DFT results

Task: estimate the HISS result for an O vacancy near the interface of SiO2 on Si(110) (0.6 Å into the amorphous SiO2 from interface 2, at a site bonded to 2 Si) (remark: one site in one model; a metastable level in HSE06; not converged with the cell's size; the same calculation in HSE06 missed its lab check).
Answer: +2/+1 CTL with respect to the VBM of Si 0.01 eV